Simulation summary

## Zn3GaAlO6 in No. 160, -1.5% uniaxial strain along [0001]
SevenNet-0 (machine-learned potential) results
energy relative to the unstrained cell: 1.725 meV/atom
uniaxial stress, positive in tension: -3.246 GPa

## Li6SiWTe8 in No. 111, +1.6% biaxial strain in the (001) plane, other dimensions held
PET-MAD-S 1.6 (machine-learned potential) results
energy relative to the unstrained cell: 0.980 meV/atom
mean in-plane stress, positive in tension: 0.270 GPa